Simulation summary

Sn₂Fe₅Si (Cmmm, No. 65), +3% strain applied along the [010] axis | PET-OMat-S (machine-learned potential) (remark: not the ground state) | volume per atom 13.7 A^3/atom